Calculations on MoPt2Zn in P4/mmm (on the lattice of MoRh2Zn) with DFT-r2SCAN (remark: without LO-TO splitting) yield a highest Γ-point phonon frequency of 253 cm-1.
With HISS, we obtain for Hf2LiTi in P4/mmm a θ_D^el of 283.4 K.
Calculations on CaCl4Na2 in C2/m with MACE-MPA-0 (machine-learned potential) yield an E_form of -2.15 eV atom⁻¹.
Calculations on LiAuMoO4 in I-4 with SevenNet-0 (machine-learned potential) (remark: without LO-TO splitting) yield a highest Γ-point phonon frequency of 784 cm-1.
Calculations on AuLa2Si3 in P-6m2 with DFT-PBEsol (remark: doubtful) yield an electron-phonon coupling constant λ of 0.691.
Calculations on B2La2NiPdRh4 in I4/mmm (under uniaxial strain of +3% in the [001] direction) with MACE-MPA-0 (machine-learned potential) yield a volume per atom of 15.8 Å^3/atom.
Calculations on EuAgSeF in P4/nmm with DFT-HSE06 yield an E_form of -2.15 eV atom⁻¹.
With DFT-r2SCAN, we obtain for BaSc2Y in P4/mmm an in-plane ρ_0 × λ (⊥ c) of 12.73 10⁻¹⁶ Ω m² and a ρ_0λ along c of 37.32 10⁻¹⁶ Ω m².